{"compound": "AuBiMg4", "space_group": "Pmc21", "method": "r²SCAN", "real part ε_1 of the complex permittivity for 633 nm light": -0.34, "absorptive part ε_2 of the complex permittivity for 633 nm light": 28}
{"compound": "CInTi2", "space_group": "R-3m", "method": "r²SCAN", "real part ε_1 of the complex permittivity for 633 nm light": 6.2, "absorptive part ε_2 of the complex permittivity for 633 nm light": 22}